Simulation summary

According to DFT (r2SCAN), rhombohedral MnCo₃ in R3̄m has a formation energy of 0.04 eV per atom. At the r2SCAN+rVV10 level, hexagonal Ba₃V₂O₃S₄ in P6₃ (remark: doubtful: it includes the strain energy of another functional's geometry) shows a formation energy of -2.48 eV per atom. At the SevenNet-0 (machine-learned potential) level, hexagonal titanium monosulfide (TiS) in P6₃/mmc shows a formation energy of -1.44 eV per atom. As measured, it has a formation enthalpy of -271.96 kJ/mol, or -1.4093 eV/atom (NiAs type, 298 K). According to hybrid DFT (HSE06), C6H8Cl2N2Ni in P2/c (remark: doubtful: it includes the strain energy of another functional's geometry) has a formation energy of -0.29 eV per atom. At the DFT (PBEsol) level, Ti5Al3 in Cmmm shows a formation energy of -0.32 eV per atom. According to MACE-MPA-0 (machine-learned potential), tetragonal CsMgP in P4/nmm has a formation energy of -0.61 eV per atom. According to MACE-MPA-0 (machine-learned potential), monoclinic HfZrSi₄C₆ in Cm has a formation energy of -0.04 eV per atom. According to MS1, orthorhombic Fe₅Pt₄Ni in Pmmm (remark: doubtful: it includes the strain energy of another functional's geometry) has a formation energy of -0.30 eV per atom. At the DFT (r2SCAN) level, orthorhombic Co₂Pt₂Ni₃ in Cmmm shows a formation energy of -0.04 eV per atom. According to DFT (PBEsol), monoclinic Ga₅N₂As₂Sb in Cm has a formation energy of -0.11 eV per atom. According to DFT (PBEsol), rhombohedral MgSc₂HfO₆ in R3 has a formation energy of -3.45 eV per atom. According to DFT (PBEsol), Mo2RhCo5 in Amm2 has a formation energy of -0.11 eV per atom. According to r2SCAN+rVV10, Ba4Co in Pm-3m (remark: doubtful: it includes the strain energy of another functional's geometry) has a formation energy of 0.34 eV per atom. According to SOGGA, SmOF in R-3m (remark: doubtful: it includes the strain energy of another functional's geometry) has a formation energy of -3.54 eV per atom. According to DFT (PBEsol), trigonal SrGeV₂O₈ in P3̄ has a formation energy of -2.43 eV per atom. At the PBEsol+SOC level, tetragonal Ti₂VAu in P4/mmm (remark: doubtful: it includes the strain energy of another functional's geometry) shows a formation energy of -0.28 eV per atom. According to optB86b-vdW, hexagonal Ta₃Hf₃GeSi₂ in P6̄2m (remark: doubtful: it includes the strain energy of another functional's geometry) has a formation energy of -0.40 eV per atom. According to SevenNet-0 (machine-learned potential), monoclinic BaSiSb₂O₈ in C2/m has a formation energy of -1.88 eV per atom. At the DFT (PBEsol) level, monoclinic YCuTe₂ in C2/m shows a formation energy of -0.91 eV per atom. According to hybrid DFT (HSE06), triclinic MnPd₄Au in P1̄ (remark: doubtful: it includes the strain energy of another functional's geometry) has a formation energy of -0.38 eV per atom. At the DFT (PBEsol) level, monoclinic Y₂ZnPtO₆ in C2/m shows a formation energy of -2.29 eV per atom. According to PET-OMat-S (machine-learned potential), Cs2NaSmCl6 in Fm-3m has a formation energy of -2.31 eV per atom. At the hybrid DFT (HSE06) level, trigonal Ga₄NAsSb₂ in P3m1 (remark: doubtful: it includes the strain energy of another functional's geometry) shows a formation energy of 0.01 eV per atom. According to DFT (r2SCAN), trigonal HgZnSSe in P3m1 has a formation energy of -0.52 eV per atom. According to MACE-MPA-0 (machine-learned potential), Ti2InN in R3m has a formation energy of -1.10 eV per atom. At the r2SCAN+rVV10 level, tetragonal Nb₄MnCrB₄ in P4/m shows a formation energy of -0.66 eV per atom. At the DFT (PBEsol) level, IrMn8 in I4/mmm (remark: not the ground state; doubtful) shows a formation energy of -0.03 eV per atom. At the DFT-LDA level, monoclinic benzonitrile (C₇H₅N) in Pc (remark: doubtful: it includes the strain energy of another functional's geometry) shows a formation energy of 0.19 eV per atom. According to hybrid DFT (HSE06), tetragonal TiTaRu₂Si₄ in P4mm (remark: doubtful: it includes the strain energy of another functional's geometry) has a formation energy of -0.48 eV per atom. According to optB86b-vdW, orthorhombic AuAg₄ in Immm (remark: doubtful: it includes the strain energy of another functional's geometry) has a formation energy of -0.03 eV per atom. At the DFT (r2SCAN) level, Mg5SnSe4Te2 in Pmm2 shows a formation energy of -0.85 eV per atom. According to AM05, tetragonal AgLiAl₂Te₄ in I4̄ has a formation energy of -0.46 eV per atom.